Simulation summary

Formula & Space group & Case & Theory & E_strained − E_unstrained [meV per atom] & Mean biaxial stress (tension positive) [GPa] \\
\hline
anatase-type ZrO2 & I41/amd & -1% biaxial strain in the (110) plane & DFT (LDA) & 1.493 & -1.710 \\